Calculated properties

crystal  space group  system  method  magnetic moment on the Cl atom [μ_B]
cubic Co  Fm$\bar{3}$m, #225  atomic chlorine adsorbed on the (111) surface, unreconstructed, with the B step (close-packed, with a triangular microfacet), on the vicinal (332) surface with terraces 11.3 Å wide, one Cl per 7.3 Å of step, with Cl in the terrace's middle, in an hcp hollow, bonded to 3 Co of the terrace  r2SCAN+rVV10 on rescaled PBEsol geometries  0.1